Substitutional mercury on the copper site in LuCu2O4 (space group I41/a) (1 in 8) was studied in PBEsol+DMFT, where its largest equal-time local magnetic moment of any d shell equals 0.868 μ_B.